First-principles data

YB12 [Fm-3m], r2SCAN structure by PBEsol + Boltzmann transport with a constant mean free path (remark: not checked against measurements) -> transverse orbital magnetoresistance Δρ/ρ at Bλ = 100 T nm (averaged over three axes) 0.33 %, transverse orbital magnetoresistance Δρ/ρ at Bλ = 1000 T nm (averaged over three axes) 15 %, orbital LMR at B × MFP = 100 T nm (mean of three axes) 0.16 %, orbital LMR at B × MFP = 1000 T nm (mean of three axes) 5.3 %
gas-phase dissociative ionization e⁻ + Mo(NtBu)(OH) → Mo(OH)⁺ + NtBu + 2 e⁻ by B2GP-PLYP-D3(BJ)//ωB97X-D3(BJ) (remark: not checked against measurements) -> thermochemical threshold at 0 K 12.66 eV